Computed values

With HSE06-D3(BJ)//r2SCAN+rVV10 with a CCSD(T) cluster correction, we obtain for the etch step (*O)SiF3 + HBr(g) → *OH + SiBrF3(g) (HBr breaking the last Si-O back bond; once the site has reacted with 2 HF) on hydroxylated (101) face of α-cristobalite (SiO2) bearing 4.9 Q³ silanols per nm² (simulation box with 1.63 nm² in-plane area) (remark: r2SCAN+rVV10 missed its lab check on barriers; a higher saddle may lie on the way; the saddle covers only a later part of the step; the saddle covers only part of the step) a reverse barrier from the adsorbed products of 0.99 eV. With rev-vdW-DF2//r2SCAN+rVV10, we obtain for the reaction H* + H* → H2(g) (recombinative desorption) at two neighbouring top atoms (Si-H and Si-H) on H-terminated 4H-SiC(0001) (slab model with a 0.98 nm² lateral cell) (remark: r2SCAN+rVV10 missed its lab check on barriers; a spin crossing wasn't calculated; a structure isn't fully relaxed; its electronic state is in doubt) a reverse barrier from the adsorbed products of -0.02 eV. Calculations on the reaction Si2H6(g) → Si2H5* + H* (dissociative adsorption) at two neighbouring rebonded atoms at a step's foot (bare Si and bare Si) on clean Si(001)-(2×1) with rebonded SB steps (slab model with a 4.73 nm² lateral cell) with HSE06-D3(BJ)//r2SCAN+rVV10 (remark: r2SCAN+rVV10 missed its lab check on barriers; a structure isn't fully relaxed; the steps were kept buckled, though a level form with spins is lower in some methods) yield an activation energy for the back reaction of 1.99 eV. With rev-vdW-DF2//r2SCAN+rVV10, we obtain for the reaction BH3(g) → BH2* + H* (dissociative adsorption; BH2 goes to the Sb atom and H to the Si atom) at the two atoms of one dimer (bare Si and bare Sb) on 2×1 reconstruction of the clean Si(001) surface (slab model with a 2.36 nm² lateral cell) (remark: r2SCAN+rVV10 missed its lab check on barriers; a higher saddle may lie on the way; other bonds change too) an activation energy for the back reaction of 0.81 eV. With HISS, we obtain for V_O defect in the interface region of a-HfO2 on a-In3GaZn2O8 (1.2 Å into the amorphous HfO2 from interface 2, total charge +1, reaction: H in the O vacancy → the vacancy + H on a nearby anion) (remark: one path at one site in one model; the products have a lower arrangement; not checked against measurements) a barrier height for the reverse reaction of 0.49 eV and an energy difference between final and initial states, E_f − Ei of 1.48 eV. With RPBE//r2SCAN+rVV10, we obtain for the etch step *Hf + *OH + HI(g) → *Hf-I + H2O(g) (HI turning OH into H2O) on aminated (001) monoclinic HfO2 covered by 3.8 bridging NH2 and 3.8 bridging OH per square nanometre (periodic surface cell, 1.06 nm² in area) (remark: not checked against measurements; other bonds change too; the surface is metastable, as it has a lower form) a reverse barrier from the adsorbed products of 0.90 eV and an Ea,overall (largest rise from any state to a later one, incl. desorption) of 1.25 eV. Calculations on a near-interface Si dangling-bond defect (two Ge neighbors, one O neighbor) in HfO2/SiO2/strained Si0.75Ge0.25(001) (lattice-matched in plane to Si) (0.4 Å into the Si0.75Ge0.25 from interface 4, the lower (001) face of Si0.75Ge0.25 against SiO2, total charge 0, reaction: among the atoms of Si-H + HCl, a step that breaks Si-H, O-H and Hf-Cl and forms Si-Cl and H-H) with HISS (remark: one path at one site in one model; a more direct path may be much lower; the products have a lower arrangement; not checked against measurements) yield a barrier height for the reverse reaction of 1.21 eV. Calculations on intact Al–O bond near the amorphous Al2O3/amorphous SiO2 interface (0.6 Å into the amorphous Al2O3 from interface 1, total charge 0, reaction: Al-O + H2O → Al-OH + H-O) with r2SCAN+rVV10 (remark: one path at one site in one model; the bonds that change differ from those named; an end point may not be fully relaxed; more than one step, with one saddle converged; the path dips below its end; not checked against measurements) yield a barrier height for the reverse reaction of 0.16 eV. Calculations on the etch step SF4(g) → F (on 1 Mg) + SF3 (on 2 Mg and 1 O) (SF4 breaking its S-F bond) on (100) face of MgO with no preadsorbed species (simulation box with 1.41 nm² in-plane area) with rev-vdW-DF2//r2SCAN+rVV10 (remark: not checked against measurements; a barrierless path may exist; the path starts from an adduct; the saddle covers only a later part of the step; the saddle covers only part of the step) yield an energy barrier for the reverse reaction of 0.10 eV. Calculations on the reaction O-H* + O-Zr(NMe2)3* → (O)2Zr(NMe2)2* + HNMe2 (later ligand exchange; following O-H* + Zr(NMe2)4 → O-Zr(NMe2)3* + HNMe2; the grafted Zr is bonded to one O and one OH of the surface) on amorphous InGaZnO4 with a surface OH concentration of 6.9 per nm² (slab model with a 1.16 nm² lateral cell) with HSE06-D3(BJ)//r2SCAN+rVV10 (remark: r2SCAN+rVV10 missed its lab check on barriers; a lower path may exist; may be largely strain; one patch of a glass that a learned potential made; other bonds change too; the saddle may be that of another motion) yield a reverse barrier from the adsorbed products of 0.78 eV and an Ea,overall incl. desorption (largest energy increase from any state to a later one) of 0.89 eV. With r2SCAN meta-GGA, we obtain for a C DB backed by three Si atoms near the interface of SiO2 with the polar faces of 4H-SiC, interface model 3 (0.8 Å into the 4H-SiC from interface 2, the C face, (000-1), of 4H-SiC against SiO2, total charge +1, reaction: C-H → bare C + H in a nearby bond) (remark: one path at one site in one model; the bonds that change differ from those named; the same calculation in HSE06 missed its lab check) a barrier height for the reverse reaction of 0.79 eV. Calculations on an O vacancy near the interface of amorphous Al2O3 on cubic bixbyite In2O3(001) (0.1 Å into the amorphous Al2O3 from interface 1, total charge +2, reaction: H in the O vacancy + H on a nearby anion → the vacancy + H2) with HSE06 hybrid DFT (remark: one path at one site in one model; an end point may not be fully relaxed; may include a change elsewhere in the stack; more than one step, with one saddle converged; the path dips below its end; not checked against measurements) yield a barrier height for the reverse reaction of 0.28 eV. With HSE06-D3(BJ)//r2SCAN+rVV10, we obtain for the etch step *NH + HBr(g) → Br (on 1 Si) + *NH-H (HBr splitting its H-Br bond; once the site has reacted with 1 HBr) on β-Si3N4(10-10) surface without terminating groups (simulation box with 1.32 nm² in-plane area) (remark: not checked against measurements; a barrierless path may exist; other bonds change too) an energy barrier for the reverse reaction of 3.71 eV. With HSE06-D3(BJ)//r2SCAN+rVV10, we obtain for the etch step (*Ge)GeF3 + HF(g) → *GeH + GeF4(g) (HF breaking the last Ge-Ge back bond; once the site has reacted with 2 HF) on (2×1)-reconstructed Ge(100) surface with each dimer atom capped by a single H (simulation box with 1.28 nm² in-plane area) (remark: r2SCAN+rVV10 missed its lab check on barriers; a lower path may exist; may include the relief of strain in an etched pit) a reverse barrier from the adsorbed products of 1.28 eV. Calculations on an O vacancy near the interface of amorphous SiO2 on amorphous InGaZnO4 (1.2 Å into the amorphous InGaZnO4 from interface 2, total charge +1, reaction: H in the O vacancy → the vacancy + H on a nearby anion) with r2SCAN meta-GGA (remark: one path at one site in one model; the products have a lower arrangement; not checked against measurements) yield a barrier height for the reverse reaction of 0.86 eV and an energy difference between final and initial states, E_f − Ei of 0.14 eV. With HSE06 hybrid DFT, we obtain for an In dangling bond (backed by two P and one O) near the interface of Al2O3 on In-terminated InP(001) (0.4 Å into the InP from interface 2, the lower cation-terminated (001) face of InP against Al2O3, total charge 0, reaction: In• + H2O → In-OH + H) (remark: one path at one site in one model; the released atom ends up bonded, not free; the products have a lower arrangement; not checked against measurements) a barrier height for the reverse reaction of 0.45 eV. Calculations on the reaction SnH3* + H* → SnH2* + H2(g) (elimination from an adsorbed fragment; the group's H leaves with the other site's H) at the two atoms of one dimer (Ge-SnH3 and Ge-H) on otherwise H-covered Si(001)-2×1 (2.36 nm² cell) with rev-vdW-DF2//r2SCAN+rVV10 (remark: not checked against measurements; the path's product lies well above the lowest) yield a reverse barrier from the adsorbed products of 0.08 eV and an overall ΔE‡ including the desorption step (greatest rise from any state to any that follows it) of 1.41 eV. With HISS, we obtain for V_O defect in the interface region of a-HfO2 on a-InGaZnO4 (0.0 Å into the amorphous HfO2 from interface 1, total charge +2, reaction: H in the O vacancy + H on a nearby anion → the vacancy + H2) (remark: one path at one site in one model; may include a change elsewhere in the stack; the products have a lower arrangement; not checked against measurements) a barrier height for the reverse reaction of 0.70 eV and an energy difference between final and initial states, E_f − Ei of 0.99 eV. Calculations on a Si dangling bond bonded to two Si atoms and one O atom near the SiO2/strained Si0.75Ge0.25(001) interface, Si0.75Ge0.25 at the in-plane lattice constant of Si (0.7 Å into the Si0.75Ge0.25 from interface 2, total charge 0, reaction: Si-H + HF → Si-F + H2) with RPBE (remark: one path at one site in one model; an end point may not be fully relaxed; the products have a lower arrangement; not checked against measurements) yield a barrier height for the reverse reaction of 1.29 eV and an energy difference between final and initial states, E_f − Ei of -0.08 eV. Calculations on the reaction Ga(CH3)3(g) → Ga(CH3)2* + CH3* (dissociative adsorption) at two atoms of one trimer (bare As and bare As) on clean GaAs(111)B-2×2 (1.66 nm² cell) with rev-vdW-DF2//r2SCAN+rVV10 (remark: r2SCAN+rVV10 missed its lab check on barriers; other bonds change too) yield an activation energy for the back reaction of 0.64 eV. Calculations on a Si dangling bond (backed by three Si, a centre of the Pb family) near the interface of SiO2/Si(001) (model 2) (1.2 Å into the Si from interface 2, total charge 0, reaction: Si-H + HF → Si-F + H2) with RPBE (remark: one path at one site in one model; the products have a lower arrangement; not checked against measurements) yield a barrier height for the reverse reaction of 1.72 eV and an energy difference between final and initial states, E_f − Ei of -0.27 eV. Calculations on V_O defect in the interface region of a-Al2O3 on a-InGa3Zn2O8 (5.1 Å into the amorphous Al2O3 from interface 2, total charge +2, reaction: H in the O vacancy + H on a nearby anion → the vacancy + H2) with r2SCAN meta-GGA (remark: one path at one site in one model; not checked against measurements) yield a barrier height for the reverse reaction of 0.02 eV. Calculations on an N vacancy near the Si3N4/Al0.25Ga0.75N interface, polar faces of Al0.25Ga0.75N (1.4 Å into the Al0.25Ga0.75N from interface 1, the metal face, (0001), of Al0.25Ga0.75N against Si3N4, total charge +1, reaction: the N vacancy + H2 → 2 H on its cations) with HSE06 hybrid DFT (remark: one path at one site in one model; not checked against measurements) yield a barrier height for the reverse reaction of 1.87 eV. With rev-vdW-DF2//r2SCAN+rVV10, we obtain for the etch step *SnF + *O + HF(g) + HF(g) → *SnF-F + *O-H + HF(g) (HF splitting its H-F bond over SnF and O, with a second HF as the proton's relay) on fluorinated rutile SnO2(110), with 4.7 terminal F and 4.7 bridging F per nm² (simulation box with 1.29 nm² in-plane area) (remark: not checked against measurements; a higher saddle may lie on the way; other bonds change too; sensitive to the slab's thickness; the product isn't quite the equation's; the saddle covers only a later part of the step; the saddle covers only part of the step) a reverse barrier from the adsorbed products of 0.06 eV. Calculations on the reaction O-H* + ZrCl4 → O-ZrCl3* + HCl (first ligand exchange) on α-Al2O3(0001), hydroxylated, 15.3 bridging OH groups/nm² (slab model with a 1.37 nm² lateral cell) with ωB97M-V//r2SCAN+rVV10 (remark: r2SCAN+rVV10 missed its lab check on barriers; other bonds change too) yield a reverse barrier from the adsorbed products of 0.81 eV. With HSE06 hybrid DFT, we obtain for V_O defect in the interface region of a-HfO2 on a-InGa3Zn2O8 (2.6 Å into the amorphous InGa3Zn2O8 from interface 2, total charge +2, reaction: H in the O vacancy + H on a nearby anion → the vacancy + H2) (remark: one path at one site in one model; not checked against measurements) a barrier height for the reverse reaction of 0.21 eV. Calculations on DB_In (back bonds to 2 P + 1 O) near the HfO2/InP interface on the In-terminated (001) face of InP (0.9 Å into the InP from interface 2, the lower cation-terminated (001) face of InP against HfO2, total charge +1, reaction: In-H + H on an anion → bare In + H2) with r2SCAN meta-GGA (remark: one path at one site in one model; not checked against measurements) yield a barrier height for the reverse reaction of 0.79 eV. With HSE06 hybrid DFT, we obtain for Si dangling bond back-bonded to two Si and one O near the interface of the HfO2/SiO2/Si(001) stack (0.5 Å into the Si from interface 4, the lower (001) face of Si against SiO2, total charge +1, reaction: Si-H → bare Si + H in a nearby bond) (remark: one path at one site in one model; this method missed its lab check) a barrier height for the reverse reaction of 0.90 eV. Calculations on the etch step *GaF3 + HCl(g) → *GaF3-Cl + H (on 1 O) (HCl splitting its H-Cl bond) on fluorinated β-Ga2O3(010), with 2.9 terminal F and 8.7 bridging F per nm² (simulation box with 1.37 nm² in-plane area) with HSE06-D3(BJ)//r2SCAN+rVV10 (remark: not checked against measurements; other bonds change too; the product isn't quite the equation's; the surface is metastable, as it has a lower form) yield an energy barrier for the reverse reaction of 1.83 eV. Calculations on the reaction In(CH3)3(g) + H* → In(CH3)2* + CH4(g) (exchange with a surface group; the molecule's C atom bonds to the surface group's H atom, and the rest of the molecule stays on the surface) at a surface Ga atom on H-covered GaN(0001) (H on three top atoms in four, 1.05 nm² cell) with HSE06-D3(BJ)//r2SCAN+rVV10 (remark: not checked against measurements; other bonds change too; the product isn't quite the equation's) yield a reverse barrier from the adsorbed products of 1.00 eV. With HISS, we obtain for threefold-coordinated Si atom bonded to two Si and one O, close to the Al2O3/Si(001) interface (0.6 Å into the Si from interface 1, the upper (001) face of Si against Al2O3, total charge +1, reaction: Si-H + H in a bond of the channel → bare Si + H2) (remark: one path at one site in one model; an end point may not be fully relaxed; more than one step, with one saddle converged; the path dips below its end; the same calculation in HSE06 missed its lab check) a barrier height for the reverse reaction of 0.74 eV. Calculations on the etch step *TiCl + HCl(g) → *TiCl-Cl + H (on 1 O) (HCl splitting its H-Cl bond) on chlorine-covered rutile TiO2(110) with 2.6 on-top and 2.6 bridge-site Cl atoms per nm² (periodic surface cell, 1.15 nm² in area) with ωB97M-V//r2SCAN+rVV10 (remark: not checked against measurements; a higher saddle may lie on the way; includes the strain of a crowded layer; other bonds change too; sensitive to the slab's thickness; the product isn't quite the equation's; the saddle covers only a later part of the step; the saddle covers only part of the step) yield an energy barrier for the back reaction of 0.54 eV.